Computed values

- the aqueous oxidation of the Si-Si bond of Si(OH)3-Si(SiH3)2GeH3 (a cluster model of SiGe) by HO2⁻, 3 further explicit waters, etchant at 1 mol/L, multistep oxidation: B3LYP-D4/C-PCM (remark: this method missed its lab check) free energy difference at 25 °C between the two points that fix the ωB97M-V barrier (upper minus lower) 43.2 kJ mol⁻¹
- Si–N bond-breaking reaction of Si(NH2)(OH)2-N(SiH3)2 (a cluster representing silicon nitride) with HF and HCl in water, 3 further explicit waters, etchant at 1 mol/L, its parts already together, associative path: B3LYP-D4/C-PCM (remark: this method missed its lab check; probably overstates the barrier, as another protonated group would leave first; ωB97M-V's Si-N barriers are far below those from measured etch rates) free energy difference at 25 °C between the two points that fix the ωB97M-V barrier (upper minus lower) 20.7 kJ mol⁻¹
- peracetic-acid-mediated oxidation of the Si-Si bond of Si(OH)3-Si(SiH3)2GeH3 (cluster model for SiGe) in water, 3 further explicit waters, etchant at 1 mol/L, multistep oxidation: B3LYP-D4/C-PCM (remark: this method missed its lab check) free energy difference at 25 °C between the two points that fix the ωB97M-V barrier (upper minus lower) 68.0 kJ mol⁻¹
- aqueous cleavage of the Sn-O bond of Sn(CH3)(OH)2-OSn(OH)2CH3 (a cluster model of a tin-oxo resist) by water (helped by NH3), 3 further explicit waters, etchant at 1 mol/L, hydrolysis: B3LYP-D4/C-PCM (remark: this method missed its lab check; the metal has fewer neighbors than in many solids, so may react far more easily than its film; the metal may hold too few waters; ωB97M-V's barriers on metals are below measured ones; forms with a further bridge, which can be much lower, were left out) free energy difference at 25 °C between the two points that fix the ωB97M-V barrier (upper minus lower) 38.8 kJ mol⁻¹
- wet-etch step in which OH⁻, with N(CH3)4⁺ present, breaks the Si-Si bond of SiF2-Si on an edge of a ten-atom silicon cluster terminated by H (cluster model of the (100) Si face), in aqueous solution, 3 further explicit waters, etchant at 1 mol/L, its parts already together, associative path: B3LYP-D4/C-PCM (remark: this method missed its lab check; rough, as its top isn't a saddle) free energy difference at 25 °C between the two points that fix the ωB97M-V barrier (upper minus lower) 39.7 kJ mol⁻¹
- aqueous-phase hydrolytic cleavage of the Si–F bond of Si(OH)3-F with H3O⁺ as the acid, 2 further explicit waters, etchant at 1 mol/L, associative path: B3LYP-D4/C-PCM (remark: this method missed its lab check; probably too high, as the hydronium must stay beside the bond) free energy difference at 25 °C between the two points that fix the ωB97M-V barrier (upper minus lower) 89.8 kJ mol⁻¹
- the aqueous cleavage of the Si-Ge bond of SiH(OH)2-GeH3 (a cluster model of SiGe) by OH⁻ with N(CH3)4⁺, 3 further explicit waters, etchant at 1 mol/L, its parts already together, associative path: B3LYP-D4/C-PCM (remark: this method missed its lab check; ωB97M-V's barriers for Ge and SiGe are far above those from measured etch rates) free energy difference at 25 °C between the two points that fix the ωB97M-V barrier (upper minus lower) 51.8 kJ mol⁻¹
- acid hydrolysis of the Si–O bond in the SiO2 cluster model Si(OSiH3)F2-OSiH3 by aqueous H3O⁺, 6 further explicit waters, etchant at 1 mol/L, associative path: B3LYP-D4/C-PCM (remark: this method missed its lab check; probably too high, as the hydronium must stay beside the bond) free energy difference at 25 °C between the two points that fix the ωB97M-V barrier (upper minus lower) 59.4 kJ mol⁻¹
- bond-breaking attack by aqueous H2O2, whose O–O bond stays intact, on the Y–O bond of the Y-silicate model cluster Y(OH)2(H2O)–OSi(OH)3, 3 further explicit waters, etchant at 1 mol/L, a path on which the metal first binds the new group: B3LYP-D4/C-PCM (remark: this method missed its lab check; the metal has fewer neighbors than in many solids, so may react far more easily than its film; the metal may hold too few waters; ωB97M-V's barriers on metals are below measured ones; forms with a further bridge, which can be much lower, were left out) free energy difference at 25 °C between the two points that fix the ωB97M-V barrier (upper minus lower) 33.9 kJ mol⁻¹
- the aqueous cleavage of the Si-O bond of Si(CH3)(OH)2-OSiH3 (a cluster model of a low-k organosilicate) by HF, 2 further explicit waters, etchant at 1 mol/L, associative path: B3LYP-D4/C-PCM (remark: this method missed its lab check) free energy difference at 25 °C between the two points that fix the ωB97M-V barrier (upper minus lower) 82.3 kJ mol⁻¹
- Si-O bond rupture in the Si(C6H5)(OH)2-OSiH3 model cluster by acid hydrolysis with H3O⁺(aq), representing a low-k film or a silane monolayer, 3 further explicit waters, etchant at 1 mol/L, associative path: B3LYP-D4/C-PCM (remark: this method missed its lab check; probably too high, as the hydronium must stay beside the bond) free energy difference at 25 °C between the two points that fix the ωB97M-V barrier (upper minus lower) 89.7 kJ mol⁻¹
- aqueous-phase hydrolysis of the Ta-O linkage by water in the TaO(OH)2-OTaO(OH)2 cluster representing Ta2O5, 2 further explicit waters, in pure water, hydrolysis: B3LYP-D4/C-PCM (remark: this method missed its lab check; rough, as its top isn't a saddle; the metal has fewer neighbors than in many solids, so may react far more easily than its film; the metal may hold too few waters; ωB97M-V's barriers on metals are below measured ones; forms with a further bridge, which can be much lower, were left out) free energy difference at 25 °C between the two points that fix the ωB97M-V barrier (upper minus lower) 42.3 kJ mol⁻¹